Formula & Symmetry & Case & Functional & Remark & Result \\
\hline
Mg2SiO4 & Fd-3m & Si on Mg's site & r²SCAN with HSE06 band edges & - & emission linewidth at room temperature for hole capture by the 0 charge state 0.92 eV \\
VTl₃Se₄ & I-43m & Br-on-Se substitution (Br_Se) & r²SCAN+rVV10 with HSE06 band edges & - & emission linewidth at room temperature for hole capture by the 0 charge state 0.31 eV \\
pyrochlore Sc₂Si₂O₇ & - & Sc self-interstitial (Scᵢ) & r²SCAN with HSE06 band edges & further charges may be stable & emission linewidth at room temperature for hole capture by the +2 charge state 0.59 eV \\
Ga3AlN4 & Cm & C on N's site, site 2a at 0.44 0 0.77 & r²SCAN with HSE06 band edges & - & free-to-bound emission linewidth at room temperature (electron capture in charge state 0) 0.45 eV \\
zircon-type ScVO4 & I41/amd & interstitial H & HSE06 hybrid DFT & further charges may be stable & emission linewidth at room temperature for hole capture by the 0 charge state 0.81 eV \\
high-pressure clinoenstatite (MgSiO₃) & C2/c & N-on-O substitution (NO), frac. coords [0.15, 0.44, 0.58], Wyckoff symbol 8f & r²SCAN with HSE06 band edges & further charges may be stable & free-to-bound emission linewidth at room temperature (electron capture in charge state 0) 0.85 eV \\
GeSb₄S₇ & P2₁/m & Sb self-interstitial (Sbᵢ) & r²SCAN+rVV10 with HSE06 band edges & further charges may be stable & emission linewidth at room temperature for hole capture by the -1 charge state 0.28 eV \\
BeSnP2 & I-42d & interstitial H & r²SCAN with HSE06 band edges & - & emission linewidth at room temperature for hole capture by the -1 charge state 0.27 eV \\
YAlTeO6 & P-31c & Sb on Te's site & r²SCAN with HSE06 band edges & further charges may be stable & free-to-bound emission linewidth at room temperature (electron capture in charge state 0) 0.72 eV \\
Ca4Si2O7F2 & P21/c & Dy on Ca's site, site 4e at 0.03 0.08 0.32 & r²SCAN with HSE06 band edges & - & emission linewidth at room temperature for hole capture by the 0 charge state 0.70 eV \\
CaInF5 & C2/c & F vacancy, site 8f at 0.24 0.03 0.63 & r²SCAN with HSE06 band edges & further charges may be stable & emission linewidth at room temperature for hole capture by the 0 charge state 0.90 eV \\
ternary skutterudite Rh₂Ge₃Se₃ & - & Ge vacancy defect (VGe), frac. coords [0.01, 0.17, 0.84], Wyckoff symbol 18f & r²SCAN with HSE06 band edges & further charges may be stable & free-to-bound emission linewidth at room temperature (electron capture in charge state -1) 0.18 eV \\